With DFT-HSE06, we obtain for F on N's site with added H near the interface of Si3N4 on the polar faces of GaN (1.2 Å into the GaN from interface 1, the Ga face, (0001), of GaN against Si3N4) (remark: one site in one model; its depth differs with its charge; not checked against measurements) a ΔE_rxn for passivation at E_F = (E_C + E_V)/2 of GaN (molecular H2 reservoir, negative = exothermic) of -0.11 eV.